When InAl$_3$BN$_5$ (Cm, No. 8) is calculated with HSE06 hybrid DFT, the calculated band-gap energy is 3.49 eV.